DFT results

Zr8V [I4/mmm], (001) plane strained biaxially by +1.5%; PBEsol+DMFT; max. long-lived d moment (PM state) 1.714 Bohr magnetons; largest instantaneous d-electron local moment 2.464 Bohr magnetons